InGaZnO4 in a low-density amorphous state at 5.24 g/cm³, O atom (bonded to 2 Ga and 1 Zn; 2.74 Å from the defect) at an O vacancy (charge 0; the missing O was bonded to 2 In and 2 Zn; nearest metals In at 2.1 Å, In at 2.1 Å, Zn at 2.5 Å, Zn at 2.6 Å and Ga at 3.7 Å) by r2SCAN (remark: not checked against measurements; a learned potential made the glass; includes a lasting rearrangement of the glass; with the core hole its sign may differ) => initial-state ΔBE(O 1s) vs. the O mean in the defect-free film 0.24 eV, initial-state O 1s core-level binding energy shift relative to the same atom in the defect-free structure 0.02 eV